Simulation summary

[r2SCAN+rVV10] otherwise H-covered 4H-SiC(000-1), reaction C3H8(g) → CH(CH3)2* + H* (dissociative adsorption) at two neighbouring top atoms (bare C and bare C), surface cell area 0.98 nm² (remark: this method missed its lab check on barriers; a lower path may exist; a spin crossing wasn't calculated): activation barrier (from the adsorbed state) = 0.44 eV, transition-state energy (relative to the separated reactants) = 0.13 eV, reverse barrier = 3.04 eV, overall barrier (largest rise from any state to a later one) = 0.44 eV
[HSE06] alpha-quartz SiO2, Be at the Si position, lowest-energy structure taken separately for each charge (remark: the spin is unsure; depends on the cell's size; not checked against measurements): change in formation energy at a hydrostatic volume change of -1.5% (charge 0) = 26 meV, change in formation energy at a hydrostatic volume change of +1.5% (charge 0) = -24 meV, change in formation energy at -2% biaxial strain in the (001) plane (charge 0) = 160 meV, change in formation energy at +2% biaxial strain in the (001) plane (charge 0) = -152 meV, change in formation energy at -1% strain under uniaxial stress along [100] in the most favourable orientation (charge 0) = -8 meV, change in formation energy at +1% strain under uniaxial stress along [100] in the most favourable orientation (charge 0) = -70 meV
[HSE06//r2SCAN+rVV10] initially clean w-ZnO(10-10) after exchanging 0.7 O per nm² for 2 Cl each, reaction O(surface) + 2 HCl(g) → 2 Cl(surface) + H2O(g), surface unit cell of 1.34 nm² (remark: not checked against measurements): mean reaction energy (from zero up to this coverage) = -2.28 eV
[transition-state theory on r2SCAN+rVV10 (no better than guessing on published processes)] Ru(0001) (clean) vs. a-SiO2 (4.1 OH nm⁻²), initial uptake of bis(ethylcyclopentadienyl)ruthenium after the inhibitor 1,3-dimethylimidazol-2-ylidene (100 Pa; a full layer wherever it stays), P_prec = 10 Pa (remark: this method missed its lab check on sticking probabilities; first steps on ideal surfaces, not a film's selectivity; one patch of a glass that a learned potential made; the slab has a lower form; this approach missed its lab check on selectivity; uptake on Ru(0001) is rough; uptake on SiO2 is rough): log10 of the uptake rate on Ru(0001) over that on SiO2 (250 °C) = -2.7
[HSE06 on r2SCAN geometries] amorphous InGaZnO4 (cooled at 270 K/ps), O atom (bonded to 2 In and 2 Zn; to 3 In and 1 Zn without the defect; 3.44 Å from the defect) at interstitial H (charge +1; as a hydroxyl; nearest metals Zn at 2.6 Å, Zn at 2.6 Å, Zn at 2.7 Å, In at 2.9 Å and Ga at 3.1 Å) (remark: such values missed their lab check; a learned potential made the glass): quadrupole coupling C_Q of ¹⁷O = -1.95 MHz
[r2SCAN+rVV10] scandium- and fluorine-doped tetragonal HfO2 (space group P42/nmc) with Sc on 12.5% of the cation sites and F on 6.25% of the anion sites, zero pressure, one Hf28Sc4O60F4 SQS (remark: the tetragonal cell is distorted, and is tetragonal only on average): effective coordination number of F = 2.5, mean bond length of F = 2.161 Å
[rev-vdW-DF2] ZnEt2 adsorbed on W(110), with half a layer of O in threefold hollows (2×1), coverage 0.88 per nm², reacted: split into ZnC2H5 (on W) and C2H5 (on W), 1 Zn-C bond opened (remark: not checked against measurements; other products may be lower): reactive adsorption energy from the gas (negative if exothermic) = -1.82 eV
[HSE06 ΔSCF on r2SCAN+rVV10 geometries] OH-terminated m-HfO2(-111) (terminal OH: 2.3 nm⁻², bridging OH: 2.3 nm⁻²), Cl atom (bonded to Al, and to Hf of the surface; one of 2 alike) of intact adsorbed AlCl3, areal coverage of 0.76 per square nanometer (remark: its lab check passed, but had no case like this): core-level Cl 2p3/2 binding energy (from the vacuum level of the adsorbate-free surface, calibrated to one measured line) = 203.82 eV
[r2SCAN+rVV10] amorphous Al2SiO5, one N2 molecule, at one cell's bottleneck, in a ring of 3 Al, 3 Si and 6 O atoms, centred 1.95 Å from the nearest atom of the undisturbed glass, closest contact N to O 2.25 Å, at the transition state (remark: a learned potential made the glass; bonds of the glass change; the top is approximate, as no saddle converged): harmonic wavenumber of the guest with the glass held still (highest mode) = 2420 cm-1, harmonic wavenumber of the guest with the glass held still (2nd highest mode) = 380 cm-1, harmonic wavenumber of the guest with the glass held still (3rd highest mode) = 320 cm-1, harmonic wavenumber of the guest with the glass held still (4th highest mode) = 310 cm-1, harmonic wavenumber of the guest with the glass held still (5th highest mode) = 240 cm-1
[ωB97M-V/SMD//B3LYP-D4] the aqueous cleavage of the Nb-O bond of NbO(OH)2-ONbO(OH)2 (a cluster model of Nb2O5) by H2O2 (keeping its O-O bond), 3 further explicit waters, etchant at 1 mol/L, a path on which the metal first binds the new group (remark: this method missed its lab check; includes the metal's uptake of water; the metal may hold too few waters; forms with a further bridge, which can be much lower, were left out): electronic energy of the reactant complex relative to the separated reactants = -72.5 kJ/mol, electronic energy of the first transition state relative to the separated reactants (Nb-O forms) = -77.1 kJ/mol, electronic energy of the first intermediate relative to the separated reactants (with the bond whole and a new group other than water on the metal) = -91.6 kJ/mol, electronic energy of the second transition state relative to the separated reactants (H transfer) = -72.5 kJ/mol, electronic energy of the second intermediate relative to the separated reactants (with the bond whole and a new group other than water on the metal) = -82.5 kJ/mol, electronic energy of the third transition state relative to the separated reactants (Nb-O forms and H transfer) = -88.0 kJ/mol
[transition-state theory on r2SCAN+rVV10] bare ruthenium(0001), reaction Ru(tmm)(CO)3 → Ru(tmm)(CO)2* + CO* (Ru(tmm)(CO)3 = tricarbonyl(trimethylenemethane)ruthenium) at a full inhibitor layer of trichloro(propyl)silane (bound by Si(nPr)Cl3 → SiC3H7Cl* + 2 Cl*; 1.3 per nm²), less one molecule per cell,, surface cell area 1.57 nm², p = 10 Pa (remark: not checked against measurements; the inhibitors move aside, over an unknown barrier; with estimated vibrations): Arrhenius activation energy of the reaction from the adsorbed state (250 °C) = 0.03 eV, log10 of the prefactor of the reaction from the adsorbed state in s⁻¹ (250 °C) = 13.1, log10 of the rate constant of the reaction from the adsorbed state in s⁻¹ (250 °C) = 12.8, log10 of the reverse rate constant in s⁻¹ (250 °C) = 11.5, log10 of the forward rate per site in s⁻¹, ignoring the reverse reaction (250 °C) = 4.2
[optB88-vdW on rev-vdW-DF2 geometries] (111) face of bare copper, ordered monolayer of the carboxylic acid C11H5F17O2 (R-COOH → RCOO* + ½ H2, R = 1H,1H,2H,2H-perfluorodecyl), molecules packed at 3.04 per nm², 1 to a cell (remark: not checked against measurements): reaction energy per molecule (from the uncoated surface and the gas, negative if favourable) = -1.76 eV